Computed values

Calculations on thermal ALD of Rh on Rh(111) from Rh(acac)3, then chd (doses: 10 Pa for 2 s then 100 Pa for 10 s, with 5 s purges, acac: acetylacetonate, chd: 1,3-cyclohexadiene) with a mean-field microkinetic model on RPBE//rev-vdW-DF2 (worse than guessing on published processes) (remark: this model missed its lab check; the model has no sink for the precursor's carbon, so any that stays limits growth; no growth of Rh, with solid C favoured; that may be false, as this functional puts deposition too far uphill) yield a net Rh growth per cycle (400 °C) of 0.00 atoms/nm².